Simulation summary

With r2SCAN+rVV10, we obtain for Na2Sn2I3Br3 (R3) a mass density of 4.22 g/cm3, an energy above the convex hull of competing phases of 62 meV per atom and a cohesive energy of the solid of 2.82 eV atom⁻¹. Calculations on RbKTeO3 (P-3) with r²SCAN yield a mass density of 3.90 g/cm3, an energy above the convex hull of competing phases of -4 meV per atom and a cohesive energy of the solid of 3.69 eV atom⁻¹. With r²SCAN, we obtain for Cs₃CuPdS₄ (No. 36) a mass density of 4.13 g/cm3, an energy above the convex hull of competing phases of 28 meV per atom and a cohesive energy of the solid of 3.35 eV atom⁻¹. Calculations on Cs₂NaAlCl₆ (No. 225) with r2SCAN+U yield a mass density of 3.22 g/cm3 and an energy above the convex hull of competing phases of 7 meV per atom.